First-principles data

[HSE06 on r2SCAN geometries] amorphous In-Ga oxide (In:Ga = 1:5), O atom (bonded to 3 Ga; 2.75 Å from the defect) at an O vacancy (charge +2; the missing O was bonded to 3 Ga; nearest metals Ga at 2.1 Å, Ga at 2.5 Å, Ga at 2.8 Å, Ga at 3.1 Å and Ga at 3.2 Å) (remark: such values missed their lab check; a learned potential made the glass): C_Q(¹⁷O) = 5.90 MHz
[PBEsol] InP (F-43m), ordered alloy with As on 1 of 8 P sites, neutral In8P7As cell of symmetry F-43m, in tension along [111], other stresses relaxed: true stress at 15% elongation = 11.9 GPa, true stress at 17.5% elongation = 12.2 GPa, true stress at 18.8% elongation = 11.9 GPa, true stress at 20% elongation = 11.5 GPa
[r2SCAN] CuBe (Pm-3m), under (110)[1-11] shear, all other stress components relaxed (remark: the structure may change to another form before the highest stress): length of the most stretched Cu–Cu bond at 20.1% shear strain = 3.067 Å, length of the most stretched Cu–Cu bond at 21% shear strain = 3.086 Å, length of the most stretched Cu–Cu bond at 24.5% shear strain = 3.158 Å, length of the most stretched Cu–Cu bond at 26.2% shear strain = 3.191 Å, length of the most stretched Cu–Cu bond at 28% shear strain = 3.222 Å
[HSE06-D3(BJ)//r2SCAN+rVV10] OH-terminated α-cristobalite SiO2(101), 4.9 single SiOH/nm², reaction O-SbCl2* + Te(SiMe3)2 → O-SbCl(Te(SiMe3))* + SiMe3Cl (ligand swap with a co-reactant; following O-H* + SbCl3 → O-SbCl2* + HCl; the grafted Sb is bonded to one O of the surface), 1.63 nm² supercell (remark: not checked against measurements): Ea from the adsorbed state = 0.87 eV, TS energy vs. separated reactants = -0.33 eV, reverse barrier from the adsorbed products = 1.10 eV, maximum uphill energy along the full pathway through desorption, from any state to any later one = 0.87 eV
[optB88-vdW//rev-vdW-DF2] reaction SiI* + H* → HI* + Si* on Mo/Si-terminated tetragonal MoSi2(110) (remark: not checked against measurements): ΔE_rxn (species adsorbed separately) = 0.84 eV
[r2SCAN-D4//ωB97X-D3(BJ)] the gas-phase dissociative ionization e⁻ + Ti(GeH3)(NMe2)3 → Ti(NMe2)3 + GeH3⁺ + 2 e⁻ (remark: not checked against measurements): reaction threshold energy from thermochemistry at 0 K = 10.70 eV
[harmonic transition-state theory on r2SCAN+rVV10//rev-vdW-DF2] dissociation of adsorbed Si3H8 into adsorbed SiH3SiHSiH3 and H on the Br-covered, Si-terminated NbSi2(10-12) surface (6.5 Br nm⁻²), supercell area of 1.53 nm² (remark: the same calculation in rev-vdW-DF2 missed its lab check on clean surfaces' barriers; the surface itself rearranges; the layer rearranges into a higher form than its reference, and a lower one may exist; an adsorbed state may be short-lived; the barrier may be far too high, as the top wasn't joined to the reactant; getting through the layer probably has a higher barrier; no saddle, as the path falls straight to the products): log10 of the reverse reaction rate per site in s⁻¹ at unit coverages and 300 °C = 3.6
[LC-ωPBE-D3(BJ)/SMD//B3LYP-D4 with no outer waters] aqueous conversion of [Ba(C4H4O6)(H2O)6] (distorted tricapped trigonal prismatic, singlet, ligand bound by 2 alcohol OH and 1 carboxyl O, protonated at coordinated alcohol O ×2) to [Ba(C4H4O6)(H2O)5] (dodecahedral, singlet, ligand bound by 2 alcohol OH and 1 carboxyl O, protonated at coordinated alcohol O ×2), balanced by liquid water; ligand, in any protonation state: L-tartrate (remark: not checked against measurements): standard Gibbs free energy change at 25 °C = -6.1 kJ/mol
[B3LYP-D4/C-PCM] fourth intermediate in the aqueous cleavage of the Si-N bond of Si(NH2)2(OH)-N(SiH3)2 (a cluster model of silicon nitride) by H3PO4 with H3O⁺, 3 further explicit waters, etchant at 1 mol/L, its parts already together, associative path; at this point: adduct: Si–N distance to the leaving group = 2.000 Å
[HSE06 on r2SCAN+rVV10 geometries] ZrO2:Sc,W (6.25 and 3.12 cat%, respectively) in the monoclinic P21/c phase, stress-free, Zr29Sc2WO64 SQS supercell, one configuration (remark: not checked against measurements): calculated Eg (counting any defect levels) = 3.9 eV
[r2SCAN on HSE06 geometries] zinc-blende GaP (F-43m), Si–Si complex (SiGa–SiGa), charge +1, spin 1/2, about C2v symmetry, nucleus: P with 2 Si at 2.30 to 2.31 Å and 2 Ga at 2.42 Å, 2.3 Å from the atom with the most spin: spin density integrated over the atom's Voronoi cell = 0.126 electrons
[HSE06] HfO2 (Pca21), F–Ti complex (FO–TiHf), charge 0, spin 1/2, on the O site with 3 Hf at a mean 2.10 Å, about C1 symmetry, nucleus: Ti with 6 O at 2.04 to 2.39 Å and 1 F at 2.15 Å, part of the defect and with the most spin (remark: transition-metal guests' couplings missed their lab check; the electron may be partly the host's own; the orbital term is left out, and may be large): axial component of the ⁴⁷Ti hyperfine tensor, (A∥ − a_iso)/2 = 18.2 MHz